Computed values

| Crystal | Symmetry | Method | Result |
|---|---|---|---|
| orthorhombic FeGa₂N₃ | #36 | HSE06 | calculated direct band gap 3.58 eV |
| trigonal Ga₂As₂Te₅ | #164 | rev-vdW-DF2 | density ρ 5.81 g/cc; formation energy with respect to competing phases 27 meV/atom |